First-principles data

(101̄0) Sc₃O surface (R3̄c, No. 167), slab thickness = 8.1 Å
functional: DFT-PBEsol
surface energy: 1.4 J/m²

SrAuP (P63/mmc)
functional: DFT-PBEsol
volume: 22 Å³ per atom

Y3Ag8, (001) film, about 11 Å thick ({210} on the underlying cubic axes), with Cu for the outermost Ag
functional: DFT-HSE06
density of states within about 0.2 eV of the Fermi level: 0.413 states/eV per atom

fluorite calcium fluoride, Pd at the Ca position (Pd_Ca), 1 of 8 replaced
functional: DFT-HSE06
remark: doubtful: it includes the strain energy of another functional's geometry
substitution energy: 8.6 eV

Ba6Ga5N (R-3c), Cd substituting for Ga (4-fold site), 1 in 10
functional: DFT-HSE06
remark: doubtful: the average over energy may be far from the value at the Fermi level itself, and can even change the other way
density of states within about 0.4 eV of the Fermi level: 0.408 states/eV per atom

Re2STe3 (P-1), sheet, 1 layer
functional: HSE06+D3
ionization potential: 5.3 eV

(112̄0) FeVSb surface (P6₃/mmc, No. 194), slab thickness = 6.5 Å
functional: DFT-r2SCAN
remark: doubtful
surface energy: 0.8 J/m²

CaIrFeGe2 (I-4m2), Zn substituting for Fe, 1 in 5
functional: DFT-PBEsol
substitution energy: 0.1 eV

(010) Co₂La₂Ge₂N surface (C2/m, No. 12), slab thickness = 5.9 Å
functional: DFT (LDA)
density of states within about 0.2 eV of the Fermi level: 0.933 states/eV per atom

Li3AgF4 (Pm-3m)
functional: WC
remark: doubtful: it includes the strain energy of another functional's geometry
energy of mixing from LiF and AgF in the Fm-3m structure: 199.4 meV/atom

calcium metavanadate (C2/m, No. 12), Re at the vanadium position (Re_V), doped with 16.7% rhenium
functional: TPSS
remark: doubtful
net spin moment of the cell: 1.999 μB

(110) AlRhRuSi surface (F4̄3m, No. 216), slab thickness = 10.4 Å
functional: HSE12s
work function: 4.9 eV